{"formula": "Eu₂H₃Br", "sg": "P3̄m1", "case": "(112̄0) face, 7.9 Å thin film", "xc": "GGA-PBEsol", "distance between the film's outermost nuclei [Å]": 6.245, "shortest distance between two atoms [Å]": 2.226}
{"formula": "NaBH₄", "sg": "P4₂/nmc", "case": "(110) face, 9.0 Å thin film", "xc": "HSE", "remark": "doubtful: two programs disagree under PBEsol", "distance between the film's outermost nuclei [Å]": 7.662}
{"formula": "rock-salt NaH", "case": "(001) face, 14.3 Å thin film", "xc": "r²SCAN", "remark": "doubtful", "distance between the film's outermost nuclei [Å]": 11.93, "shortest distance between two atoms [Å]": 2.360}
{"formula": "Cs₂NH₅", "sg": "Cm", "case": "(010) face, 6.6 Å thin film", "xc": "HSE", "distance between the film's outermost nuclei [Å]": 6.630, "shortest distance between two atoms [Å]": 1.014}
{"formula": "Ga₂Y₄O", "sg": "I4/mmm", "case": "(100) face, 4.5 Å thin film", "xc": "r²SCAN", "remark": "doubtful: the cells may differ in a second way, such as a distortion that only some of them made, so their differences needn't come from the stated change", "distance between the film's outermost nuclei [Å]": 3.007}
{"formula": "H₂PbAlO₂F₃", "sg": "P1̄", "case": "(010) face, 11.6 Å thin film", "xc": "HSE", "distance between the film's outermost nuclei [Å]": 10.22, "shortest distance between two atoms [Å]": 0.970}
{"formula": "hexagonal TbH₃O₃", "case": "(0001) face, 3.5 Å thin film", "xc": "GGA-PBEsol", "distance between the film's outermost nuclei [Å]": 4.037, "shortest distance between two atoms [Å]": 0.967}
{"formula": "In₅YLa₄", "sg": "P4/mmm", "case": "(110) face, 8.1 Å thin film", "xc": "r²SCAN", "remark": "doubtful: the cell's symmetry or starting geometry may have kept it from a lower structure", "distance between the film's outermost nuclei [Å]": 5.860}
{"formula": "AcOH", "sg": "F-43m", "case": "(110) surface, 6.2 Å film", "xc": "HSE", "distance between the film's outermost nuclei [Å]": 4.698, "shortest distance between two atoms [Å]": 2.398}
{"formula": "La₂LiO₃H", "sg": "Immm", "case": "(010) face, 3.7 Å thin film", "xc": "HSE", "distance between the film's outermost nuclei [Å]": 2.547, "shortest distance between two atoms [Å]": 1.780}
{"formula": "Na2HOBr", "sg": "P21/m", "case": "(010) surface, 5.6 Å film", "xc": "HSE", "distance between the film's outermost nuclei [Å]": 4.878, "shortest distance between two atoms [Å]": 0.955}
{"formula": "K₂HOBr", "sg": "P2₁/m", "case": "(010) face, 4.2 Å thin film", "xc": "HSE", "distance between the film's outermost nuclei [Å]": 3.222, "shortest distance between two atoms [Å]": 0.956}
{"formula": "Cu₇Ag₃", "sg": "Pmmm", "case": "(110) face, 6.1 Å thin film", "xc": "r²SCAN", "remark": "doubtful: the cells may differ in a second way, such as a distortion that only some of them made, so their differences needn't come from the stated change", "distance between the film's outermost nuclei [Å]": 4.114}
{"formula": "NH4At", "sg": "P-43m", "case": "(110) surface, 15.4 Å film", "xc": "HSE", "distance between the film's outermost nuclei [Å]": 13.91, "shortest distance between two atoms [Å]": 1.016}
{"formula": "ErH₃O₃", "sg": "P6₃/m", "case": "(0001) face, 7.0 Å thin film", "xc": "GGA-PBEsol", "remark": "not the ground state", "distance between the film's outermost nuclei [Å]": 6.701, "shortest distance between two atoms [Å]": 0.971}
{"formula": "ZrNH", "sg": "F4̄3m", "case": "(110) face, 7.0 Å thin film", "xc": "HSE", "distance between the film's outermost nuclei [Å]": 5.767, "shortest distance between two atoms [Å]": 1.927}